First-principles data

According to DFT (PBEsol), ordered In0.625Al0.375P0.25Sb0.75 in Pm (remark: doubtful) has a Voigt–Reuss–Hill shear modulus of 24.63 GPa, an E_VRH of 63.37 GPa, a ν_VRH of 0.286, an empirically estimated Vickers hardness of 3.720 GPa, a longitudinal sound velocity vl (polycrystalline) of 4.045 km/s and a vt (polycrystal) of 2.214 km/s.
According to MACE-MPA-0 (machine-learned potential), Cu6SbAsSe8 in Amm2 has a Voigt–Reuss–Hill shear modulus of 15.41 GPa, an E_VRH of 42.20 GPa, a Γ-point frequency of the computational cell's topmost phonon branch of 201.2 cm-1, an alloy formation enthalpy from the I-42m parent compounds Cu3SbSe4 and Cu3AsSe4 of 1.956 meV/atom, a ν_VRH of 0.369 and a longitudinal sound velocity vl (polycrystalline) of 3.684 km/s.
According to MACE-MPA-0 (machine-learned potential), ZnCdIn4O8 in F-43m has a Voigt–Reuss–Hill shear modulus of 49.42 GPa, an E_VRH of 131.6 GPa, a Γ-point frequency of the computational cell's topmost phonon branch of 596.1 cm-1, an alloy formation enthalpy from the Fd-3m parent compounds ZnIn2O4 and CdIn2O4 of 7.820 meV/atom, a ν_VRH of 0.332 and a longitudinal sound velocity vl (polycrystalline) of 5.476 km/s.
At the PET-OMat-S (machine-learned potential) level, SiSn in F-43m shows a Voigt–Reuss–Hill shear modulus of 36.15 GPa, an E_VRH of 88.12 GPa, an elastic stiffness c11 of 87.08 GPa, an elastic stiffness c12 of 34.87 GPa, an elastic stiffness c44 of 44.95 GPa and a ν_VRH of 0.219.
According to MACE-MPA-0 (machine-learned potential), ordered Ga0.5Al0.5InO3 in Cm has a Voigt–Reuss–Hill shear modulus of 40.38 GPa, an E_VRH of 110.9 GPa, a Γ-point frequency of the computational cell's topmost phonon branch of 723.1 cm-1, a ν_VRH of 0.373, a longitudinal sound velocity vl (polycrystalline) of 5.842 km/s and a vt (polycrystal) of 2.630 km/s.
At the r2SCAN+rVV10 level, BaScO2F in P4/mmm shows a Voigt–Reuss–Hill shear modulus of 82.23 GPa, an E_VRH of 204.7 GPa, an elastic stiffness c11 of 263.3 GPa, an elastic stiffness c12 of 89.99 GPa, an elastic stiffness c13 of 59.25 GPa and an elastic stiffness c33 of 259.6 GPa.
At the SevenNet-0 (machine-learned potential) level, TiVSi4 in F222 shows a Voigt–Reuss–Hill shear modulus of 59.12 GPa and an E_VRH of 158.7 GPa.
According to SevenNet-0 (machine-learned potential), Li4Ag4S3O in Imm2 has a Voigt–Reuss–Hill shear modulus of 8.32 GPa, an E_VRH of 23.16 GPa, a Γ-point frequency of the computational cell's topmost phonon branch of 483.2 cm-1, a ν_VRH of 0.392, a longitudinal sound velocity vl (polycrystalline) of 3.498 km/s and a vt (polycrystal) of 1.474 km/s.
According to PET-OMat-S (machine-learned potential), TiGaSb in Fdd2 has a Voigt–Reuss–Hill shear modulus of 56.39 GPa and an E_VRH of 140.1 GPa.
At the SevenNet-l3i5 (machine-learned potential) level, LaSc2BiO6 in R3 shows a Voigt–Reuss–Hill shear modulus of 58.09 GPa, an E_VRH of 149.0 GPa, an elastic stiffness c11 of 231.8 GPa, an elastic stiffness c12 of 111.3 GPa, an elastic stiffness c13 of 65.29 GPa and an elastic stiffness c33 of 135.8 GPa.
At the PET-MAD-S 1.6 (machine-learned potential) level, HfZr2N3 in C2/m shows a Voigt–Reuss–Hill shear modulus of 132.1 GPa, an E_VRH of 328.2 GPa, a ν_VRH of 0.242, a longitudinal sound velocity vl (polycrystalline) of 6.462 km/s, a vt (polycrystal) of 3.769 km/s and a Debye temperature ΘD from the average sound velocity of 543.8 K.
According to PET-OMat-S+D3(BJ) (machine-learned potential), ordered GaTe0.5Se0.5 in P3m1 has a Voigt–Reuss–Hill shear modulus of 17.68 GPa, an E_VRH of 44.07 GPa, an elastic stiffness c11 of 77.78 GPa, an elastic stiffness c12 of 22.17 GPa, an elastic stiffness c13 of 11.43 GPa and an elastic stiffness c33 of 36.34 GPa.